Q: What does PBEsol on HSE06 geometries give for Be on Al's site next to Y on Al's site in wurtzite AlN (space group P63mc) (charge 0, spin 1/2, about C1 symmetry, nucleus: N with 1 Be at 1.83 Å, 2 Al at 1.92 to 1.94 Å and 1 Y at 2.19 Å, with the most spin)?
A: The isotropic ¹⁴N hyperfine coupling a is 25.1 MHz, the axial ¹⁴N hyperfine coupling b (A∥ = a + 2b) is 24.9 MHz, the quadrupole coupling eQVzz/h of ¹⁴N is 3.38 MHz and the net spin on the atom (in its Voronoi cell) is 0.530 electrons.

Task: estimate the PBEsol on HSE06 geometries result for a defect pair of B substituting for Ga and Ca substituting for Ga in hexagonal gallium mononitride (charge 0, spin 1/2, about Cs symmetry, nucleus: N with 3 Ga at 1.96 Å, with the most spin).
Answer: isotropic ¹⁴N hyperfine coupling a 19.9 MHz, axial ¹⁴N hyperfine coupling b (A∥ = a + 2b) 28.9 MHz, quadrupole coupling eQVzz/h of ¹⁴N 2.76 MHz and net spin on the atom (in its Voronoi cell) 0.640 electrons

Task: estimate the DD-PBE0 on HSE06 geometries result for a defect pair of Be substituting for B and Be substituting for B in h-boron nitride (space group P6_3/mmc, no. 194) (at the measured lattice, charge -1, spin 1/2, about C2 symmetry, nucleus: N with 1 B at 1.41 Å and 2 Be at 1.58 Å, with the most spin).
Answer: isotropic ¹⁴N hyperfine coupling a 16.8 MHz, axial ¹⁴N hyperfine coupling b (A∥ = a + 2b) 35.3 MHz, quadrupole coupling eQVzz/h of ¹⁴N 6.27 MHz and net spin on the atom (in its Voronoi cell) 0.713 electrons